compound	system	method	remark	result
(101) surface of α-cristobalite SiO2 with 4.9 NH2 groups per nm²	band of the Si-N stretch of NH bonded to Hf and Si (one mode per cell) at the reacting site after the step N-H* + Hf(NEtMe)4 → N-Hf(NEtMe)3* + HNEtMe, 1.6 nm² cell	rev-vdW-DF2	such values missed their lab check in r2SCAN+rVV10; one of several forms of this termination; the product may have lower forms	harmonic wavenumber 912 cm-1
near-interfacial O_i defect in an a-ZrO2/a-Al2O3 stack	1.5 Å into the amorphous Al2O3 from interface 1, bonded to 1 Al + 3 Zr at charge +2, bonded to 3 Al + 1 Zr at charge -2	TASK	one site in one model; a metastable level in HSE06; the glass itself may hold the carrier; the defect moves or rebonds away from this site; its depth differs with its charge; the same calculation in HSE06 missed its lab check	transition level above valence band of amorphous ZrO2 (+2/+1) 0.84 eV